DFT results

crystal	case	theory	result
transition state of the gas-phase protolysis RhCp(CO)2 + HCOOH → Rh(HCOO)(CO)2 + CpH	singlet path	ωB97X-D3(BJ)	d(Rh–C) of the breaking bond 2.35 Å; order of the breaking rhodium-carbon bond from Mayer analysis 0.78; d(H–O) of the breaking bond 1.23 Å; order of the breaking hydrogen-oxygen bond from Mayer analysis 0.45; incipient Rh–O bond distance 2.11 Å; Mayer bond order of the forming Rh-O bond 0.34
gaseous RhMeF2⁻	doublet, anion of: difluoro(methyl)rhodium	ωB97X-D3(BJ)	Rh–C distance 1.989 Å; Rh(center)–F(ligand) distance 1.962 Å; smallest angle between Rh–C and Rh–F bonds at the same Rh atom 93 degrees; max. bond angle C-Rh-F 94 degrees; bond angle ∠(F–Rh–F) 173 degrees
gaseous RhMeCl⁺	triplet, cation of: chloro(methyl)rhodium	ωB97X-D3(BJ)	Rh–C distance 1.984 Å; Rh–Cl distance 2.137 Å; angle subtended at Rh by C and Cl 96 degrees
activated complex through which Rh(CH2CHCH2)(CO)2 and Si2H6 exchange ligands in the gas phase to form RhH(CO)2 and CH2CHCH2SiH2SiH3	singlet path, step 2 of 2	ωB97X-D3(BJ)	Rh-C bond length (bond that breaks during the reaction) 2.23 Å; Mayer bond order (MBO) of the Rh–C bond cleaved during the reaction 0.99; Si-H bond length (bond that breaks during the reaction) 3.05 Å; Mayer bond order (MBO) of the Si–H bond cleaved during the reaction 0.00; r(Rh–H) for the bond made in the reaction 1.58 Å; Rh-H Mayer bond order (bond formed by the reaction) 0.80
entrance-channel complex of the gas-phase Rh(CH2CHCH2)(CO)2 + Zn(C2H5)2 → Rh(C2H5)(CO)2 + Zn(CH2CHCH2)(C2H5) exchange reaction	singlet	ωB97X-D3(BJ)	Rh-C bond length (bond that breaks during the reaction) 2.17 Å; Mayer bond order (MBO) of the Rh–C bond cleaved during the reaction 1.60; Zn-C bond length (bond that breaks during the reaction) 1.97 Å; Mayer bond order (MBO) of the Zn–C bond cleaved during the reaction 0.97; r(Rh–C) for the bond made in the reaction 3.68 Å; Rh-C Mayer bond order (bond formed by the reaction) 0.00
gas-phase silylation reaction Rh(CH2CHCH2)3 + SiHCl3 → Rh(CH2CHCH2)2(SiCl3) + CH3CHCH2	-	ωB97X-D3(BJ)	length of the reacting Rh–C bond in the first reactant 2.13 Å; MBO of the reacting Rh–C bond in reactant 1 1.77; Hirshfeld charge q_Rh in reactant 1 0.39 e; separation between the H and Si atoms of the second reactant's reacting bond 1.47 Å; Mayer bond order in reactant 2 of the H–Si bond involved in the reaction 0.94
the transition state of the gas-phase protolysis Rh(CH2CHCH2)(CO)2 + HI → RhI(CO)2 + CH3CHCH2	singlet path, step 2 of 2	ωB97X-D3(BJ)	Rh-C bond length (bond that breaks during the reaction) 2.10 Å; Mayer bond order (MBO) of the Rh–C bond cleaved during the reaction 1.75; H-I bond length (bond that breaks during the reaction) 2.95 Å; Mayer bond order (MBO) of the H–I bond cleaved during the reaction 0.06; r(Rh–I) for the bond made in the reaction 2.67 Å; Rh-I Mayer bond order (bond formed by the reaction) 0.84
transition state of the gas-phase ligand exchange Rh(C2H4)2Cp + AlH3 → RhH(C2H4)2 + AlH2Cp	singlet path, step 1 of 2	ωB97X-D3(BJ)	Rh-C bond length (bond that breaks during the reaction) 2.18 Å; Mayer bond order (MBO) of the Rh–C bond cleaved during the reaction 1.51; Al-H bond length (bond that breaks during the reaction) 1.60 Å; Mayer bond order (MBO) of the Al–H bond cleaved during the reaction 0.78; r(Rh–H) for the bond made in the reaction 2.28 Å; Rh-H Mayer bond order (bond formed by the reaction) 0.17
transition state of the gas-phase protolysis RhCp(CO)2 + CH3OH → Rh(CH3O)(CO)2 + CpH	singlet path	ωB97X-D3(BJ)	d(Rh–C) of the breaking bond 2.38 Å; order of the breaking rhodium-carbon bond from Mayer analysis 0.64; d(H–O) of the breaking bond 1.40 Å; order of the breaking hydrogen-oxygen bond from Mayer analysis 0.24; incipient Rh–O bond distance 2.03 Å; Mayer bond order of the forming Rh-O bond 0.48
ligand-transfer intermediate in the gas-phase reaction Rh(CH2CHCH2)(CO)2 + AlCl3 → RhCl(CO)2 + Al(CH2CHCH2)Cl2	singlet, with both the old and the new bonds	ωB97X-D3(BJ)	Rh-C bond length (bond that breaks during the reaction) 2.26 Å; Mayer bond order (MBO) of the Rh–C bond cleaved during the reaction 0.77; Al-Cl bond length (bond that breaks during the reaction) 2.25 Å; Mayer bond order (MBO) of the Al–Cl bond cleaved during the reaction 0.69; r(Rh–Cl) for the bond made in the reaction 2.41 Å; Rh-Cl Mayer bond order (bond formed by the reaction) 0.51
reactant complex of the gas-phase ligand exchange Rh(CH2CHCHCH2)Cp + AlH3 → RhH(CH2CHCHCH2) + AlH2Cp	singlet	ωB97X-D3(BJ)	Rh-C bond length (bond that breaks during the reaction) 2.17 Å; Mayer bond order (MBO) of the Rh–C bond cleaved during the reaction 2.01; Al-H bond length (bond that breaks during the reaction) 1.89 Å; Mayer bond order (MBO) of the Al–H bond cleaved during the reaction 0.29; r(Rh–H) for the bond made in the reaction 1.59 Å; Rh-H Mayer bond order (bond formed by the reaction) 0.64
the product complex of the gas-phase ligand exchange Rh(CH2CHCH2)3 + SiCl4 → Rh(CH2CHCH2)2Cl + SiCl3CH2CHCH2	singlet	ωB97X-D3(BJ)	Rh-C bond length (bond that breaks during the reaction) 2.33 Å; Mayer bond order (MBO) of the Rh–C bond cleaved during the reaction 0.82; Si-Cl bond length (bond that breaks during the reaction) 4.79 Å; Mayer bond order (MBO) of the Si–Cl bond cleaved during the reaction 0.00; r(Rh–Cl) for the bond made in the reaction 2.43 Å; Rh-Cl Mayer bond order (bond formed by the reaction) 0.74
product complex of the gas-phase protolysis Rh(cod)Cp + HI → Rh(cod)I + CpH	singlet; cod: 1,5-cyclooctadiene	ωB97X-D3(BJ)	Rh-C bond length (bond that breaks during the reaction) 2.15 Å; Mayer bond order (MBO) of the Rh–C bond cleaved during the reaction 2.38; H-I bond length (bond that breaks during the reaction) 2.74 Å; Mayer bond order (MBO) of the H–I bond cleaved during the reaction 0.00; r(Rh–I) for the bond made in the reaction 2.72 Å; Rh-I Mayer bond order (bond formed by the reaction) 0.80
activated complex through which Rh(CH2CHCH2)3 and Al(CH3)2Cl exchange ligands in the gas phase to form Rh(CH2CHCH2)2Cl and Al(CH2CHCH2)(CH3)2	singlet path, step 1 of 2	ωB97X-D3(BJ)	Rh-C bond length (bond that breaks during the reaction) 2.27 Å; Mayer bond order (MBO) of the Rh–C bond cleaved during the reaction 0.94; Al-Cl bond length (bond that breaks during the reaction) 2.21 Å; Mayer bond order (MBO) of the Al–Cl bond cleaved during the reaction 0.85; r(Rh–Cl) for the bond made in the reaction 3.27 Å; Rh-Cl Mayer bond order (bond formed by the reaction) 0.10
gaseous Rh(C2H4)⁻	singlet, anion of: (ethylene)rhodium	ωB97X-D3(BJ)	Rh(center)–C(ligand) distance 2.033 Å
the transition state of the gas-phase ligand exchange Rh(CH2CHCH2)3 + SiH2I2 → Rh(CH2CHCH2)2I + SiH2ICH2CHCH2	singlet path	ωB97X-D3(BJ)	d(Rh–C) of the breaking bond 2.30 Å; order of the breaking rhodium-carbon bond from Mayer analysis 0.91; d(Si–I) of the breaking bond 2.75 Å; order of the breaking silicon-iodine bond from Mayer analysis 0.67; incipient Rh–I bond distance 3.95 Å; Mayer bond order of the forming Rh-I bond 0.07
product complex of the gas-phase protolysis Rh(CH2CHCH2)3 + (CH3)3CNH2 → Rh((CH3)3CNH)(CH2CHCH2)2 + CH3CHCH2	singlet	ωB97X-D3(BJ)	Rh-C bond length (bond that breaks during the reaction) 2.26 Å; Mayer bond order (MBO) of the Rh–C bond cleaved during the reaction 0.97; H-N bond length (bond that breaks during the reaction) 4.69 Å; Mayer bond order (MBO) of the H–N bond cleaved during the reaction 0.00; r(Rh–N) for the bond made in the reaction 2.09 Å; Rh-N Mayer bond order (bond formed by the reaction) 0.65